Simulation summary

With r²SCAN molecular dynamics, we obtain for the recoil ejection of F from the surface of fluorinated α-Al2O3(0001), with 5.1 terminal F and 5.1 bridging F per nm² (kick along the outward normal to the F atom, which has 1 F-Al bond to the surface and is outermost, 1.37 nm² cell at 0 K, one trajectory after a recoil of 8.106 eV) a peak retarding force on the recoiling fluorine atom of 4.88 eV/Å, an upward displacement of the F atom at maximum force of 0.45 Å, an angle between the flight direction and the surface normal as the F comes clear of 11 degrees, a kinetic energy of F parallel to the surface at the moment of escape of 0.02 eV, a slab kinetic energy as the F atom clears the surface of 0.44 eV and a max atomic displacement (slab atoms, at the time of F escape) of 0.34 Å.